DFT results

compound, symmetry, case, method, remark, result
zinc-blende boron nitride, -, "nitrogen monovacancy adjacent to a beryllium-on-boron substitution, charge +1, spin 1/2, about C3v symmetry, nucleus: N with 4 B at 1.49 to 1.61 Å, 1.49 Å from the atom with the most spin, mean of 3 alike", DD-PBE0 on HSE06 geometries, -, isotropic ¹⁴N hyperfine coupling a 0.00 MHz; axial ¹⁴N hyperfine coupling b (A∥ = a + 2b) 1.17 MHz; quadrupole coupling eQVzz/h of ¹⁴N -0.48 MHz; net spin on the atom (in its Voronoi cell) 0.017 electrons
beta-trisilicon tetranitride, -, "palladium-on-silicon substitution, charge -3, spin 1/2, about C1 symmetry, nucleus: N with 3 Si at 1.72 to 1.77 Å, 3.14 Å from the atom with the most spin", DD-PBE0 on HSE06 geometries, -, isotropic ¹⁴N hyperfine coupling a 4.79 MHz; axial ¹⁴N hyperfine coupling b (A∥ = a + 2b) 1.02 MHz; quadrupole coupling eQVzz/h of ¹⁴N -2.24 MHz; net spin on the atom (in its Voronoi cell) 0.023 electrons
wurtzite gallium mononitride, -, "silicon-on-gallium substitution adjacent to an iron-on-gallium substitution, charge +1, spin 5/2, about C1 symmetry, nucleus: N with 3 Ga at 1.94 to 1.96 Å and 1 Fe at 1.96 Å, 1.96 Å from the atom with the most spin", HSE, -, isotropic ¹⁴N hyperfine coupling a 5.18 MHz; axial ¹⁴N hyperfine coupling b (A∥ = a + 2b) 1.01 MHz; quadrupole coupling eQVzz/h of ¹⁴N -0.73 MHz; field-gradient asymmetry η 0.19; net spin on the atom (in its Voronoi cell) 0.174 electrons; net s spin on the atom (in its PAW sphere) 0.010 electrons
wurtzite aluminium nitride, P6_3mc, "silver-on-aluminum substitution, charge 0, spin 1, about C1 symmetry, nucleus: N with 3 Al at 1.87 to 1.89 Å and 1 Ag at 2.17 Å, with the most spin", PBEsol on HSE06 geometries, -, isotropic ¹⁴N hyperfine coupling a 6.89 MHz; axial ¹⁴N hyperfine coupling b (A∥ = a + 2b) 8.88 MHz; quadrupole coupling eQVzz/h of ¹⁴N 3.45 MHz; net spin on the atom (in its Voronoi cell) 0.388 electrons
bixbyite diindium trioxide, -, "nitrogen-on-oxygen substitution adjacent to an aluminum-on-indium substitution, charge +2, spin 1/2, on the In site with 6 O at a mean 2.19 Å, about C1 symmetry, nucleus: N with 1 O at 1.37 Å, 1 Al at 1.91 Å and 1 In at 2.53 Å, part of the defect and with the most spin", PBEsol on HSE06 geometries, -, isotropic ¹⁴N hyperfine coupling a 18.4 MHz; axial ¹⁴N hyperfine coupling b (A∥ = a + 2b) 31.4 MHz; quadrupole coupling eQVzz/h of ¹⁴N -5.41 MHz; net spin on the atom (in its Voronoi cell) 0.644 electrons
Si2N2O, Cmc21, "Co on Si's site, charge 0, spin 5/2, about C1 symmetry, nucleus: N with 2 Si at 1.71 to 1.72 Å and 1 Co at 1.84 Å, 1.84 Å from the atom with the most spin", r2SCAN on HSE06 geometries, in a test radical the isotropic part was over 25% off the all-electron value, isotropic ¹⁴N hyperfine coupling a 11.3 MHz; axial ¹⁴N hyperfine coupling b (A∥ = a + 2b) -2.08 MHz
monoclinic gallium sesquioxide, -, "nitrogen-on-oxygen substitution adjacent to a lithium-on-gallium substitution, charge 0, spin 1/2, on the O site with 3 Ga at a mean 1.91 Å and the Ga site with 6 O at a mean 2.00 Å, about C1 symmetry, nucleus: N with 1 O at 1.36 Å and 2 Ga at 1.94 to 2.11 Å, part of the defect and with the most spin", DD-PBE0 on HSE06 geometries, -, isotropic ¹⁴N hyperfine coupling a 37.8 MHz; axial ¹⁴N hyperfine coupling b (A∥ = a + 2b) 38.2 MHz; quadrupole coupling eQVzz/h of ¹⁴N -5.22 MHz; net spin on the atom (in its Voronoi cell) 0.725 electrons
alpha-aluminum(III) oxide, -, "nitrogen-on-oxygen substitution adjacent to a germanium-on-aluminum substitution, charge -1, spin 1/2, about C1 symmetry, nucleus: N with 1 Ge at 1.79 Å and 3 Al at 1.84 to 1.93 Å, part of the defect, 1.79 Å from the atom with the most spin", PBEsol on HSE06 geometries, this charge is never the stable one, isotropic ¹⁴N hyperfine coupling a 27.4 MHz; axial ¹⁴N hyperfine coupling b (A∥ = a + 2b) 5.51 MHz; quadrupole coupling eQVzz/h of ¹⁴N 1.83 MHz; net spin on the atom (in its Voronoi cell) 0.100 electrons